Computed values

compound & space group & functional & enthalpy of formation [eV per atom] \\
\hline
monoclinic Tl3FeF6 & P21/c & r2SCAN+U & -2.25 \\
rhombohedral Li2TaSbO6 & R3 & r²SCAN & -2.39 \\
tetragonal CaIr2H4 & I41/a & r²SCAN & -0.31 \\
orthorhombic MnFeAl4 & F222 & r²SCAN & -0.19 \\